formula; symmetry; system; functional; remark; result
pristine Pd(111); -; "N atom (in C6H18N3Si; bonded to 2 C and Si) of reacted SiH(NMe2)3 (split into C6H18N3Si (on Pd) and H (on Pd)), areal coverage of 0.95 per square nanometer"; r2SCAN ΔSCF on r2SCAN+rVV10 geometries; "not checked against measurements; other products may be lower"; "ΔBE(N 1s) vs. N bonded to 2 C and Si in SiH(NMe2)3(g) (adsorbate-free surface work function added) -0.22 eV; initial-state part of the N 1s shift (relative to N bonded to 2 C and Si in gaseous SiH(NMe2)3, after adding the adsorbate-free surface's work function) 1.69 eV; final-state (screening) part of the N 1s shift (relative to N bonded to 2 C and Si in gaseous SiH(NMe2)3, after adding the adsorbate-free surface's work function) -1.91 eV"
ordered Hf₀.₅Zr₀.₅O₂; Pc; O-site vacancy paired with La at the Zr position, ordered alloy, lowest-energy configuration for each charge state; DD-r2SCAN; "the supercell may bias an open shell's anisotropy; not checked against measurements"; "strain derivative of the formation energy in charge state 0 under tensile biaxial strain in the (001) plane -144 meV/%; strain coefficient of the formation energy for uniaxial stress along [100], tension positive, charge state q = 0 -45 meV/%"
amorphous In-Ga-Zn oxide (In:Ga:Zn = 2:3:1); -; "O atom (bonded to 2 In and 2 Ga; to 1 In and 2 Ga without the defect; 3.08 Å from the defect) at an O vacancy holding one H (charge +1; as H on metal; the missing O was bonded to 2 Ga and 1 Zn; nearest metals Ga at 1.7 Å, Zn at 2.2 Å, Ga at 2.2 Å, Zn at 2.8 Å and Ga at 3.2 Å)"; r2SCAN meta-GGA; "such values missed their lab check; a learned potential made the glass; includes a lasting rearrangement of the glass"; "¹⁷O QCC (C_Q) -2.58 MHz; η_Q 0.86"
Se-substituted GaP (F-43m, P-site dopant fraction 6.25%, dopant concentration 1.5×10²¹ cm⁻³); -; neutral dopants in a periodic supercell, undoped r2SCAN lattice parameters, without SOC; TASK on r2SCAN geometries; "the same calculation in HSE06 missed its lab check; the sampled k-points may miss some valleys"; "Fermi level position with respect to the valence band edge (E_F − E_v) 2.684 eV; optical effective mass of the conduction electrons 0.396 m₀; bare plasma energy 2.32 eV"
2H-WS2 (P63/mmc) with Os on 4.17% of the W sites (7.7×10²⁰ cm⁻³); -; bulk layered crystal, periodic array of neutral dopants, at the undoped r2SCAN+rVV10 lattice, site symmetry mm2, no spin-orbit coupling; TASK on r2SCAN+rVV10 geometries; not checked against measurements; "doping-induced valence band edge shift (aligned at the host cores) -0.119 eV; unfolded spectral weight of the valence band maximum 79 %; proportion of the VBM wavefunction residing on Os 8.4 %; doping-induced conduction band edge shift (aligned at the host cores) 0.029 eV; CBM spectral weight 73 %; projection of the CBM state onto Os 1.4 %"
Zn at the Σ3 (112)[1-10] coherent twin boundary in bcc W; -; boundary loaded with 1.36 solute atoms per nm²; RPBE; the same calculation in r2SCAN missed its lab check; segregation energy at the most stable site, relative to the most stable site in bulk W (negative = bound) -0.27 eV
α-cristobalite SiO2(101) with 4.9 single silanols per nm²; -; band of the antisymmetric C-H stretch of CH3 bonded to Si (6 modes per cell) at the reacting site before the step O-SiMe3* + Al2Me6 → O-Al2Me5* + SiMe4 (earlier: SiMe3(NMe2) binds at O-H and loses NMe2 as HNMe2), 1.6 nm² cell; r2SCAN+rVV10; -; "average length of the bonds undergoing the stretching vibration 1.095 Å; Cartesian force constant of the bonded pair projected onto the bond axis 30.0 eV/Å²"
(CH₃)₃CNH₂* → (CH₃)₃CNH* + H* on ethylbenzene-precovered Mo(110) (1.7 molecules/nm²); -; 1.75 nm² cell, PhEt: ethylbenzene; optB88-vdW//rev-vdW-DF2; "the same calculation in rev-vdW-DF2 missed its lab check on clean surfaces' barriers; the barrier may be too high, as the path starts above the reactants' lowest state; the layer rearranges into a higher form than its reference, and a lower one may exist; the search may have missed a lower arrangement of the layer"; barrier height from the adsorbed reactant to the transition state 1.03 eV